First-principles data

## monoclinic CsRbAgCl3 in No. 11
r2SCAN+rVV10 results
formation energy: -1.72 eV/atom

## orthorhombic Tb3NS3 in No. 62
r2SCAN meta-GGA results
formation energy: -2.30 eV/atom

## cubic NiIrZnSn in No. 216
r2SCAN meta-GGA results
formation energy: -0.14 eV/atom

## orthorhombic Sr2Pd3 in No. 64
r2SCAN meta-GGA results
formation energy: -0.65 eV/atom

## Ba3Fe2SnO9 in P-3m1
r2SCAN+U results
formation energy: -2.27 eV/atom

## monoclinic Yb2CuOsO6 in No. 12
r2SCAN+U results
formation energy: -2.24 eV/atom

## trigonal HfRh3Ga2 in No. 164
r2SCAN meta-GGA results
formation energy: -0.86 eV/atom

## cubic Zr6Zn6N in No. 227
r2SCAN meta-GGA results
formation energy: -0.61 eV/atom

## RbLiPu2S4 in Cmcm
r2SCAN meta-GGA results
formation energy: -1.96 eV/atom

## orthorhombic Tl3CoBr6 in No. 36
r2SCAN+U+rVV10 results
formation energy: -0.71 eV/atom

## CaAuIn5 in P4/mmm
r2SCAN meta-GGA results
formation energy: -0.35 eV/atom

## trigonal CoCu3Ga6 in No. 156
r2SCAN meta-GGA results
formation energy: -0.13 eV/atom